Calculated properties

When Ag₂ZnGeTe₄ (#82) is calculated with PBEsol, the V/N is 30 Å^3/atom.